DFT results

When a (0 0 1)-oriented Bi2S6O21 surface [P-1] (outermost layer O, subsurface O and S) is calculated with DFT-r2SCAN, the outward displacement of the outermost O atoms relative to the slab centre is -0.03 Å.

We ran r²SCAN+U on a (0 1 0)-oriented MnP2O7 surface [P21/c] (outermost layer O, subsurface O) and found that its outward displacement of the outermost O atoms relative to the slab centre is 0.34 Å.

When a (01-12)-oriented CrV3Nb2 surface [R-3m] (outermost layer half a layer of V, subsurface Nb) is calculated with DFT-r2SCAN, the outward displacement of the outermost V atoms relative to the slab centre is -0.12 Å.

We ran DFT-r2SCAN on a (1 1 1)-oriented Ga3Rh surface [P42/mnm] (outermost layer half a layer of Ga, subsurface Ga) and found that its outward displacement of the outermost Ga atoms relative to the slab centre is -0.41 Å.

We ran DFT-r2SCAN on a (01-12)-oriented ScBiS2 surface [R-3m] (outermost layer S, subsurface BiSc) and found that its outward displacement of the outermost S atoms relative to the slab centre is 0.07 Å.

When the (110) surface of Ti5Si2P2 [Cmce] (ending in half a plane of Ti over Ti and Si) is calculated with DFT-r2SCAN, the outward displacement of the outermost Ti atoms relative to the slab centre is -0.21 Å.

We ran DFT-r2SCAN on a (2 0 -1)-oriented α-Ga4GeO8 surface (outermost layer O, subsurface Ga) and found that its outward displacement of the outermost O atoms relative to the slab centre is 0.06 Å.

We ran DFT-r2SCAN on a (1 1 0)-oriented HfGe2O6 surface [C2/c] (outermost layer GeO2, subsurface O) and found that its outward displacement of the outermost Ge atoms relative to the slab centre is 0.01 Å.

We ran DFT-r2SCAN on the (001) surface of CsHSi2O5 [Pnma] (ending in half a plane of H over Cs) and found that its outward displacement of the outermost H atoms relative to the slab centre is -0.24 Å.

We ran r²SCAN+U on a (0 0 1)-oriented V2MnAg2SrO8 surface [C2/c] (outermost layer half a layer of SrO2, subsurface V) and found that its outward displacement of the outermost Sr atoms relative to the slab centre is -0.32 Å.

When a (1 1 0)-oriented InCu4Ho surface [F-43m] (outermost layer half a layer of Cu, subsurface HoCu2In) is calculated with DFT-r2SCAN, the outward displacement of the outermost Cu atoms relative to the slab centre is -0.29 Å.

When a (0 0 1)-oriented alpha-Ca2SiO5H2 surface (outermost layer Ca, subsurface O) is calculated with DFT-r2SCAN, the outward displacement of the outermost Ca atoms relative to the slab centre is -0.56 Å.

We ran r²SCAN+rVV10 on a (1 0 0)-oriented SnBa2Te2S2 surface [P21/m] (outermost layer Te, subsurface Te and Sn) and found that its outward displacement of the outermost Te atoms relative to the slab centre is 0.03 Å.

We ran DFT-r2SCAN on a (0001)-oriented Sc2CaS3 surface [P-3m1] (outermost layer half a layer of Ca, subsurface S) and found that its outward displacement of the outermost Ca atoms relative to the slab centre is -0.17 Å.

When the (001) surface of SnO2 [Pbcn] (ending in O over Sn, O, O, Sn, O, O and Sn) is calculated with DFT-r2SCAN, the outward displacement of the outermost O atoms relative to the slab centre is 0.03 Å.

When a (1 1 0)-oriented surface of michenerite (PdBiTe) (outermost layer half a layer of Te, subsurface BiPd2Te) is calculated with r²SCAN+rVV10, the outward displacement of the outermost Te atoms relative to the slab centre is -0.09 Å.

When a (0001)-oriented ErNaSe2 surface [R-3m] (outermost layer half a layer of Na, subsurface Se) is calculated with DFT-r2SCAN, the outward displacement of the outermost Na atoms relative to the slab centre is -0.47 Å.

We ran DFT-r2SCAN on a (1 1 0)-oriented Zn4Ni surface [I4/m] (outermost layer Zn, subsurface Zn and Ni) and found that its outward displacement of the outermost Zn atoms relative to the slab centre is -0.25 Å.

When a (1 0 0)-oriented C4H6O7Sr surface [P21] (outermost layer O, subsurface half a layer of H and H) is calculated with r²SCAN+rVV10, the outward displacement of the outermost O atoms relative to the slab centre is -0.17 Å.

We ran r²SCAN+rVV10 on a (0 0 1)-oriented Tb2BaS4 surface [Pnma] (outermost layer S, subsurface BaS) and found that its outward displacement of the outermost S atoms relative to the slab centre is -0.11 Å.

We ran DFT-r2SCAN on the (001) surface of β-Fe2O(PO4) [I41/amd] (ending in half a plane of Fe over 2 O) and found that its outward displacement of the outermost Fe atoms relative to the slab centre is -0.67 Å.

We ran r²SCAN+rVV10 on a (0 0 1)-oriented vanadium pentoxide surface [Pnma] (outermost layer V, subsurface 2 O (out of VO2), O, V (out of VO2) and 2 O) and found that its outward displacement of the outermost V atoms relative to the slab centre is -1.22 Å.

When a (0 1 0)-oriented Al5Pd3La2 surface [Ibam] (outermost layer Al, subsurface LaPd) is calculated with DFT-r2SCAN, the outward displacement of the outermost Al atoms relative to the slab centre is -0.62 Å.

We ran DFT-r2SCAN on a (0001)-oriented In2Pd4YCa surface [P-6m2] (outermost layer half a layer of Ca, subsurface Pd) and found that its outward displacement of the outermost Ca atoms relative to the slab centre is -0.18 Å.

We ran DFT-r2SCAN on a (0 0 1)-oriented Zr8O3N surface [C2/m] (outermost layer half a layer of O, subsurface 2 Zr) and found that its outward displacement of the outermost O atoms relative to the slab centre is -0.25 Å.

When a (10-10)-oriented wurtzite gallium nitride surface (outermost layer GaN, subsurface GaN) is calculated with DFT-r2SCAN, the outward displacement of the outermost Ga atoms relative to the slab centre is -0.27 Å and the outward displacement of the outermost N atoms relative to the slab centre is -0.03 Å.

We ran DFT-r2SCAN on the (001) surface of Ti3W [P21/m] (ending in Ti over Ti and TiW) and found that its outward displacement of the outermost Ti atoms relative to the slab centre is -0.15 Å.

We ran r²SCAN+rVV10 on a (0001)-oriented Pt2Se3 surface [R-3m] (outermost layer Se, subsurface Pt, Se and Se) and found that its outward displacement of the outermost Se atoms relative to the slab centre is 0.03 Å.

When a (0 1 0)-oriented C32H28CaO14PbS4 surface [C2/m] (outermost layer 2 H, subsurface C2S) is calculated with r²SCAN+rVV10, the outward displacement of the outermost H atoms relative to the slab centre is -0.55 Å.

We ran r²SCAN+rVV10 on a (1 0 -1)-oriented K2Mg(CO3)2·4H2O surface [P21/c] (outermost layer H, subsurface H, O2H2, O and KC) and found that its outward displacement of the outermost H atoms relative to the slab centre is 0.07 Å.

When a (0 1 0)-oriented Cd3SeS2 surface [Fdd2] (outermost layer Cd2SeS, subsurface Cd) is calculated with r²SCAN+rVV10, the outward displacement of the outermost Cd atoms relative to the slab centre is -0.48 Å, the outward displacement of the outermost Se atoms relative to the slab centre is 0.25 Å and the outward displacement of the outermost S atoms relative to the slab centre is 0.13 Å.

When the (010) surface of Ag2Ni2AsO6 [C2/m] (ending in AgNiO2 over AsO2) is calculated with DFT-r2SCAN, the outward displacement of the outermost O atoms relative to the slab centre is -0.13 Å, the outward displacement of the outermost Ag atoms relative to the slab centre is -0.16 Å and the outward displacement of the outermost Ni atoms relative to the slab centre is -0.21 Å.